Computed values

| Formula | Space group | Theory | Result | experiment |
|---|---|---|---|---|
| β-germanium nitride | #176 | HSE06 | computed minimum vertical gap between the valence and conduction bands 3.70 eV | - |
| magnesium nickel hydride | #44 | HSE06 | computed minimum vertical gap between the valence and conduction bands 2.81 eV | Mg2NiH4 (low-temperature monoclinic, C2/c): band gap = 1.68 eV (powder, resistivity and reflection) |
| ScAsO3 | #62 | HSE06 | computed minimum vertical gap between the valence and conduction bands 3.71 eV; ρ 4.70 g/cc; E_compound − E_competing phases 105 meV per atom | - |
| K3Sb | P63/mmc | HSE06 | computed minimum vertical gap between the valence and conduction bands 0.94 eV | band gap = 1.1 eV (α) |
| CaMgF4 | #36 | HSE06 | computed minimum vertical gap between the valence and conduction bands 9.10 eV | - |
| CaPbTe2 | #123 | HSE06 | computed minimum vertical gap between the valence and conduction bands 1.39 eV | - |
| LiCaBi | #62 | HSE06 | computed minimum vertical gap between the valence and conduction bands 1.10 eV; computed Eg (with SOC) 0.52 eV | - |
| lead(II) sulfide | #63 | HSE06 | computed minimum vertical gap between the valence and conduction bands 1.68 eV | PbS (rocksalt, Fm-3m): smallest direct gap = 0.41 eV (300 K) |
| CaMoO3 | Pnma | HSE06 | computed minimum vertical gap between the valence and conduction bands 1.39 eV; ρ 5.17 g/cc; E_compound − E_competing phases 28 meV per atom | density = 5.171 g/cm³ (perovskite type, X-ray cell volume) |
| SrSiF6 | R-3m | HSE06 | computed minimum vertical gap between the valence and conduction bands 10.20 eV | - |
| selenium hexafluoride | #148 | HSE06 | computed minimum vertical gap between the valence and conduction bands 7.19 eV | - |
| HgZn3Se4 | #121 | HSE06 | computed minimum vertical gap between the valence and conduction bands 1.58 eV; computed Eg (with SOC) 1.45 eV; ρ 6.03 g/cc; E_compound − E_competing phases 8 meV per atom | - |